DFT results

When the gas-phase reaction MoH2Cp2 + cyclo[OSiH2OSiH2OSiH2] → MoH(OSiH2OSiH2OSiH3)Cp2 (second reactant: a molecular model of a siloxane ring of three Si; surface modeled: silica) is calculated with ωB97X-D3(BJ), the entropy change of the reaction at 298 K and 1 bar is -155.3 J/(mol K) and the reaction zero-point energy change ΔE_ZPE is 3.7 kJ mol⁻¹.

We ran B2GP-PLYP-D3(BJ)//ωB97X-D3(BJ) on the gas-phase ion-pair formation e⁻ + TiCl3Br → TiCl3⁺ + Br⁻ + e⁻ (remark: not checked against measurements) and found that its thermodynamic energy threshold E_thr at 0 K is 8.94 eV.

When the gas-phase dissociative ionization e⁻ + BF(NH3) → BF⁺ + NH3 + 2 e⁻ is calculated with B2GP-PLYP-D3(BJ)//ωB97X-D3(BJ) (remark: not checked against measurements), the thermodynamic energy threshold E_thr at 0 K is 10.92 eV.

When Al(OiPr)3 adsorbed on hydroxylated α-Al2O3(0001), with 15.3 bridging OH per nm² (molecular adsorption, coverage 0.73 nm⁻²) is calculated with HSE06-D3//r2SCAN+rVV10 (remark: not checked against measurements; counts from the monomer, though the vapour can be largely dimers), the adsorption energy E_ads (negative = exothermic) is -3.15 eV.

When gaseous WH2F⁻ (quintet, anion of: fluorodihydridotungsten) is calculated with ωB97X-D3(BJ), the harmonic wave number ν̃ of vibration 1 of 6 in order of increasing energy is 268 cm-1, the harmonic wave number ν̃ of vibration 2 of 6 in order of increasing energy is 300 cm-1, the harmonic wave number ν̃ of vibration 3 of 6 in order of increasing energy is 482 cm-1, the harmonic wave number ν̃ of vibration 4 of 6 in order of increasing energy is 640 cm-1, the harmonic wave number ν̃ of vibration 5 of 6 in order of increasing energy is 1656 cm-1 and the harmonic wave number ν̃ of vibration 6 of 6 in order of increasing energy is 1722 cm-1.

We ran ωB97M(2)//PBE0-D3(BJ) on the gas-phase reaction TiCp(NMe2)3 + NH3 → TiCp(NH2)(NMe2)2 + HNMe2 (remark: not checked against measurements) and found that its enthalpy change of the reaction at 298 K is 5.4 kJ mol⁻¹.

We ran r2SCAN on an O atom (bonded to 3 Ga; 2.40 Å from the defect) at interstitial H (charge -1; as H on metal; nearest metals Ga at 1.5 Å, Ga at 2.0 Å, Ga at 3.2 Å, Zn at 3.3 Å and Ga at 3.6 Å) in amorphous Ga-Zn oxide (Ga:Zn = 5:1) (remark: such values missed their lab check; a learned potential made the glass; usually not the lowest form at this charge; includes a lasting rearrangement of the glass) and found that its nuclear quadrupole coupling constant C_Q of ¹⁷O is 5.98 MHz and its electric field gradient asymmetry parameter is 0.24.

When the etch step *WF2 + *F → WF3(g) (the W is an adatom, and takes F from the terrace) on W(110) + 0.9 F nm⁻² (terrace) (simulation cell with a 1.13 nm² cross-section parallel to the surface) is calculated with transition-state theory on rev-vdW-DF2//r2SCAN+rVV10 (remark: not checked against measurements; a higher saddle may lie on the way; the products lie above the transition state), the log10 k for crossing the barrier at 25 °C (k in s⁻¹) is 0.8, the log10 k for crossing the barrier at 250 °C (k in s⁻¹) is 6.1 and the log10 k for crossing the barrier at 600 °C (k in s⁻¹) is 8.9.

When a Ti atom (bonded to 5 N at 1.94 to 2.12 Å; 4.1 Å from the defect's centre; 0.3 Å into the electrode from the electrode's outer plane) at H on O's site (2.6 Å into the amorphous HfO2 from the electrode's outer plane) in a stack of amorphous HfO2 between TiN(001) electrodes with 5.2 more O per nm² is calculated with r2SCAN (remark: one small model of the interface; the stack has a lower, rebuilt form; atoms move off their sites), the q_Bader(Ti) in the ground state is 1.89 e.

When N2* on Al-terminated RuAl(100) is calculated with detailed balance with unit sticking on optB88-vdW//rev-vdW-DF2 (remark: the same calculation in rev-vdW-DF2 missed its lab check on binding energies), the log10 of the desorption rate constant in s⁻¹ at 200 °C is 9.8, the log10 of the desorption rate constant in s⁻¹ at 300 °C is 11.1 and the log10 of the desorption rate constant in s⁻¹ at 400 °C is 11.9.

We ran HSE06 on r2SCAN geometries on an In atom (bonded to 4 O and 1 H; to 5 O without the defect; 2.07 Å from the defect) at an O vacancy holding two H (charge 0; as two H on metals; the missing O was bonded to 2 In, 1 Ga and 1 Zn; nearest metals Zn at 2.0 Å, Ga at 2.4 Å, In at 2.5 Å, In at 2.5 Å and Ga at 3.3 Å) in low-density amorphous InGaZnO4 (4.75 g/cm³) (remark: such values missed their lab check, which had only other elements; a learned potential made the glass) and found that its ¹¹⁵In quadrupolar coupling constant C_Q is 335 MHz.

When the reaction [C4H9S]* + Zr(NMe2)4 → NMe2* + [C4H9S]Zr(NMe2)3 (Zr(NMe2)4 = tetrakis(dimethylamido)zirconium) at a full inhibitor layer of butanethiol (bound by BuSH → C4H9S* + ½ H2; 6.1 per nm²), less one molecule per cell, on bare Cu(111) slab (supercell area 1.48 nm², p_gas = 10 Pa) is calculated with transition-state theory on optB88-vdW//r2SCAN+rVV10 (remark: not checked against measurements; a higher saddle may lie on the way; a surface atom is drawn up, over an unknown barrier; an inhibitor lifts off the surface, over an unknown barrier; from a constrained structure, not a true saddle; the true top may be higher; with estimated vibrations), the log10 of the surface reaction rate constant relative to the adsorbed state, k in s⁻¹, T = 250 °C is -11.1.

When cyclo[CH(SiI3)CHCHCHCH]* dissociation to (Cp)* and SiI3* over Si-terminated C49 TiSi2(021) (indexed with a < c < b) is calculated with r2SCAN+rVV10//rev-vdW-DF2 (remark: not checked against measurements; the surface itself rearranges; an adsorbate has partly split), the reaction energy with each species adsorbed separately is -0.30 eV.

We ran r2SCAN+rVV10 on r2SCAN geometries on cleavage on the (100) plane of WSi2 (I4/mmm) (C11b structure, with a stepped cut in a cell of 3.21 × 15.60 Å) (remark: not checked against measurements) and found that its work of cleavage into two relaxed surfaces with the energetically most favourable structure found at the r2SCAN level is 5.94 J m-2.

We ran r2SCAN with spin–orbit coupling + Boltzmann transport with a constant mean free path on B2 YIn (Pm-3m) (r2SCAN structure) (remark: the same calculation in r2SCAN missed its lab check) and found that its apparent Hall density at T = 295 K based on the magnitude of the average R_H is 1.01 ×10²² cm⁻³ and its 295 K Hall mobility per nm of MFP is 2.73 cm² V⁻¹ s⁻¹.

When the reaction Ni(CH2CHCH2)(Cp)* → Ni(CH2CHCH2)* + (Cp)* on Al/Ni-terminated NiAl(110) precovered with 12.8 Al per nm² (0.94 nm² of surface per periodic cell) is calculated with r2SCAN+rVV10//rev-vdW-DF2 (remark: the same calculation in rev-vdW-DF2 missed its lab check on clean surfaces' barriers; DFT didn't follow the whole path; it binds differently on the clean surface; the clean surface's value is doubtful), the difference in gas-referenced transition-state energy between the covered and clean surfaces (covered − clean) is -0.91 eV.

When 3-hexyne adsorbed on amorphous Si2N2O with 1.7 NH2, 3.4 OH and 3.4 NH per nm² (molecular adsorption, coverage 0.85 nm⁻²) is calculated with rev-vdW-DF2//r2SCAN+rVV10 (remark: not checked against measurements; one small patch, and a learned potential made the glass; the surface is metastable, as it has a lower form), the adsorption energy E_ads (negative = exothermic) is -0.66 eV.

We ran RPBE on r2SCAN geometries on Ru diffusion via vacancies in C2 Si1 Ti3 (#194) (occupying the Si lattice site, associated with a missing Si atom) (remark: the same calculation in r2SCAN missed its lab check; a lower path may be missing) and found that its Q at fixed vacancy concentration is 0.72 eV.

When tetrakis(dimethylamido)hafnium adsorbed on a full inhibitor layer of acetylacetone (enol) (bound by Hacac + NH2* → C5H7O2* + NH3; 3.4 per nm²), less one molecule per cell, on amorphous Si3N4 with 4.3 NH2 and 4.3 NH per nm² (1.16 nm² cell, gas at 10 Pa) is calculated with transition-state theory on ωB97M-V//r2SCAN+rVV10 (remark: not checked against measurements; one patch of a glass that a learned potential made; the slab has a lower form; with estimated vibrations), the log10 θ_eq of the intact molecule at 250 °C, neglecting reactions is -9.4.

When the recoil ejection of Au from the surface of bare (111) face of Au (kick along the outward normal to the Au atom, which has 9 Au-Au bonds to the surface and is outermost, 0.87 nm² cell at 0 K) is calculated with r2SCAN (remark: this method missed its lab check on differences between elements' cohesive energies), the energy cost of removing a neutral gold atom with all atomic positions fixed is 4.15 eV.

When acac adsorbed on Al-terminated θ-CuAl2(001) precovered with 10.9 O per nm² (1.83 nm² cell, acac: acetylacetonate) is calculated with rev-vdW-DF2 (remark: the surface itself rearranges; the layer rearranges into a higher form than its reference, and a lower one may exist; an adsorbed state may be short-lived; the layer has a lower arrangement that the search missed), the net atoms-in-molecules (AIM) charge of the adsorbate is -2.48 e, the ΔWF on adsorption is -0.45 eV and the top harmonic vibrational frequency of the adsorbed species is 3044 cm-1.

When the reaction Ru(tmm)(CO)3 → Ru(tmm)(CO)2* + CO (Ru(tmm)(CO)3 = tricarbonyl(trimethylenemethane)ruthenium) at a full inhibitor layer of aniline (bound by aniline → C6H6N* + H*; 1.4 per nm²) on SiO2 (amorphous, dried, strained exposed Si, 1.4 free OH/nm²) (cell footprint 1.45 nm²) is calculated with r2SCAN+rVV10 (remark: an unconfirmed saddle; one patch of a glass that a learned potential made; the slab has a lower form), the d_TS(Ru–O), reacting atoms is 2.64 Å and the d_TS(Ru–C), reacting atoms is 2.62 Å.

We ran r2SCAN on r2SCAN+rVV10 geometries on the reaction Si-O + NH3 → Si-NH2 + H-O of one molecule with one Si-O bond in Al2SiO5 (amorphous) (typical-bond average, N = 3) (remark: the same calculation in r2SCAN+rVV10 missed its lab check on reaction energies; a learned potential made the glass; the search is unsure in glasses with a metal; at some sites the attacked bond doesn't fully break) and found that its product-state energy with the free molecule plus empty glass as the zero of energy (negative = more stable) is 1.50 eV.

We ran RPBE//rev-vdW-DF2 on CH2NH bound to the silicon-terminated (10-11) face of hexagonal-phase MoSi2 (remark: the same calculation in rev-vdW-DF2 missed its lab check) and found that its E_ads (negative if bound) is -1.33 eV and its energy of formation from CH4(g), NH3(g) and H2(g) is 1.13 eV.

When the reaction N2H4* → NH2NH* + H* on Ir(111) precovered with 3.9 NH per nm² (1.03 nm² cell) is calculated with harmonic transition-state theory on optB88-vdW//rev-vdW-DF2 (remark: the same calculation in rev-vdW-DF2 missed its lab check on clean surfaces' barriers; the layer has a lower arrangement that the search missed; the search may have missed a lower arrangement of the layer), the log10(k_f/s⁻¹) at 200 °C is 5.7, the log10(k_f/s⁻¹) at 300 °C is 6.8, the log10(k_f/s⁻¹) at 400 °C is 7.5 and the base-10 logarithm of the per-site reverse rate constant in s⁻¹ at 300 °C and unit coverages is 8.2.

We ran HSE06-D3(BJ)//r2SCAN+rVV10 on the reaction MoF6 → MoF5* + F* (with one of the surface's O pulled off it and onto the Mo in the product's settled form) on amorphous HfO2 with 6.7 F per nm² (1.19 nm² cell) (remark: not checked against measurements; one patch of a glass that a learned potential made; the slab has a lower form) and found that its reaction energy from the separated reactants to the adsorbed products, with the surface annealed is -2.51 eV.

We ran PBE0-D3(BJ)/SMD//B3LYP-D4 with no outer waters and a literature proton hydration energy on the aqueous equilibrium [Fe(OH)(H2O)5]⁺ ⇌ [Fe(OH)2(H2O)3] + H2O + H⁺ (remark: the same calculation in ωB97M-V/SMD missed its lab check; the method's mean absolute error on like measurements is 4.1 log units) and found that its pKa value at 25 °C is 11.3.

We ran r2SCAN on an In atom (bonded to 6 O; 3.14 Å from the defect) at interstitial H (charge -1; as H on metal; nearest metals Ga at 1.9 Å, In at 2.0 Å, Zn at 2.5 Å, In at 3.0 Å and In at 3.1 Å) in amorphous oxide with a metal composition of In:Ga:Zn = 2:1:1 (remark: such values missed their lab check, which had only other elements; a learned potential made the glass; usually not the lowest form at this charge) and found that its ¹¹⁵In quadrupolar coupling constant C_Q is -101 MHz and its electric field gradient asymmetry parameter is 0.27.

When Si at the coincidence interface of Rh(111) with two sheets of graphene (one solute atom per 0.81 nm², matched at 13:16 surface cells, rotated by 13.9°, graphene strained by -1.6% and -1.6%) is calculated with r2SCAN+rVV10 (remark: the same calculation in r2SCAN missed its lab check; an idealized interface, with no sites tried inside the graphene; the host has moments that may be an artifact), the ΔW_sep per solute atom (Rice-Wang), solute on the Rh fracture surface, negative for embrittlement is -0.04 eV and the ΔW_sep (solute on the Rh fracture surface) is -0.01 J m-2.

We ran TASK on r2SCAN geometries on Si3Ge (P-4m2) with Ga on 2.08% of the Ge sites (2.5×10²⁰ cm⁻³) (ordered alloy, periodic array of neutral dopants, at the undoped r2SCAN lattice, no spin-orbit coupling) (remark: the same calculation in HSE06 missed its lab check) and found that its rigid-band optical effective mass of the undoped host along the c axis at the same hole density is 0.284 m_0 and its hole optical effective mass perpendicular to c from the rigid bands of the pristine host at equal carrier density is 0.287 m_0.

When missing O atom near the interface of amorphous HfO2 with amorphous InGaZn4O7 (site with 2 Ga and 2 Zn neighbors in amorphous InGaZn4O7, 5.1 Å away from interface 2) is calculated with HSE06 (remark: one site in one model; a metastable level; the glass itself may hold the carrier; the defect moves or rebonds away from this site; this method missed its lab check; includes rebonding), the charge transition level above the a-InGaZn4O7 VBM for +1 → 0, at the fixed geometry of the initial charge state is 2.98 eV, the charge transition level above the a-InGaZn4O7 VBM for 0 → +1, at the fixed geometry of the initial charge state is 0.39 eV and the 1D configuration coordinate offset ΔQ, charge states +1/0 is 19.2 amu^½ Å.

When Y:ZrO2 in the antipolar Pbca phase, 6.25 cation% Y, with compensating V_O on 1.56% of O sites (zero pressure, one Zr30Y2O63 SQS) is calculated with r2SCAN (remark: not checked against measurements), the energy relative to the polar o-phase (Pca2_1) is -5.2 meV per formula unit.